PSSb in P4/nmm, #129 was studied in rVV10, where its E_f equals 0.09 eV atom⁻¹.
Cr₅CuSe₈ in F4̄3m, #216 (-2.4% (001) biaxial strain) was studied in WC, where its density of states within about 0.4 eV of the Fermi energy equals 0.291 states/eV per atom, its spin polarisation of the electronic states near the Fermi level equals 93.62 % and its maximum local spin moment equals 3.450 μB.
NiPtTi₆ in Pm3̄, #200 was studied in PET-OMat-S (machine-learned potential), where its atomic volume equals 15.6 Å³/atom.
CoV in Pm3̄m, #221 was studied in LDA, where its net magnetization equals 0.84 μB per atom.
Within PBEsol, Ge₄SSe₂Te in P2/m, #10 (at 6 GPa) is found to have an atomic volume of 20.3 Å³/atom.
Z phase (CrNNb) (uniaxially strained by -0.5% along [110]) was studied in rMS-RPBEl, where its density of states within about 0.2 eV of the Fermi energy equals 0.363 states/eV per atom, its strain energy equals 0.626 meV atom⁻¹ and its σ (uniaxial, tension positive) equals -3.250 GPa.
LaErCu2Si2 in P-3m1 was studied in r²SCAN, where its E_f equals -0.76 eV atom⁻¹.
IrPtNi2Al4 in I4mm (+3% uniaxial strain along [110], other dimensions held) was studied in PBEsol, where its density of states within about 0.2 eV of the Fermi energy equals 0.469 states/eV per atom, its strain energy equals 7.719 meV atom⁻¹ and its σ (uniaxial, tension positive) equals 6.071 GPa.
Within r²SCAN, AlAs₃GaIn in P3m1, #156 (remark: without LO-TO splitting) is found to have a highest optical phonon frequency at Γ of 361 cm⁻¹.
BaLu₂O₄ in Fd3̄m, #227 was studied in MACE-MPA-0 (machine-learned potential), where its atomic volume equals 16.8 Å³/atom.
Lu4CGa2 in I4/mmm was studied in PBEsol, where its density of states within about 0.2 eV of the Fermi energy equals 0.252 states/eV per atom, its modulus of rigidity (Hill average) equals 25.49 GPa, its polycrystalline Young's modulus (Hill) equals 68.88 GPa, its elastic stiffness constant C11 equals 180.5 GPa, its elastic stiffness constant C12 equals 8.20 GPa and its elastic stiffness constant C13 equals 48.10 GPa.
CuIrNbRu in Pmmm, #47 was studied in PBEsol, where its lowest zone-center optical phonon frequency (negative if imaginary) equals 130.6 cm⁻¹.
MoS₂Se₂Ti in P3m1, #156 (uniaxially strained by -1.5% along [112̄0]) was studied in r2SCAN+rVV10, where its density of states within about 0.2 eV of the Fermi energy equals 0.219 states/eV per atom.
CaS₃Sn₂ in P3̄m1, #164 was studied in LDA, where its atomic volume equals 23.0 Å³/atom.
CuV₅ in P4/mmm, #123 (same cell size and shape as Nb₅Cu) was studied in r2SCAN+rVV10, where its density of states within about 0.2 eV of the Fermi energy equals 1.577 states/eV per atom.
Ag₄BaSr₂ in Immm, #71 was studied in HISS, where its theoretical E_gap equals 0.00 eV.
Within PET-OMat-S (machine-learned potential), SSe₄Sn₆Te in P3m1, #156 is found to have an E_f of -0.41 eV atom⁻¹.
C8H8Br4 in P21/c (at 1.5 GPa) was studied in r2SCAN+SOC (remark: doubtful), where its electron effective mass m* equals 2.17 m_e.
AsCl₅ in P2₁/c, #14 was studied in r2SCAN+D3(BJ), where its E_f equals -0.63 eV atom⁻¹.
BaSbAsO6 in P312 was studied in GW (G0W0 from r2SCAN), where its theoretical E_gap equals 5.66 eV.
Within PET-OMAD-S (machine-learned potential), C₅Si₂Ta₂Ti in P3m1, #156 (P3m1 ordering, 30% unlike pairs) is found to have an E_f of -0.03 eV atom⁻¹.
Bi₂GaIS₄ in C2/m, #12 (same cell size and shape as Bi₂InS₄I) was studied in r²SCAN, where its m_h* (harmonic average over directions) equals 0.875 m_e.
Within r²SCAN, Ag₂HgS₃SeSn in Cm, #8 is found to have an atomic volume of 25.5 Å³/atom.
Within GW (G0W0 from r2SCAN), Ag₂GeS₂Se₂Zn in Fmm2, #42 (same cell size and shape as Ag₂CdGeS₂Se₂) is found to have a theoretical E_gap of 0.90 eV.